With WC, we obtain for alpha-AgGaO2 (R-3m) (remark: doubtful) a hole mass (harmonic mean over directions) of 0.656 m_e.
Calculations on Bi1 Pd6 Zr1 (P4/mmm) with GGA-PBEsol yield a density of states within about 0.2 eV of the Fermi level of 0.415 states/eV per atom.
With GAM, we obtain for N1 Sn4 (Cmce) a density of states within about 0.2 eV of the Fermi level of 0.405 states/eV per atom.
With BEEF-vdW, we obtain for Co2 Rh3 Ru3 (Pmm2) (at 2.5 gigapascals) a net moment of 0.42 μB per atom.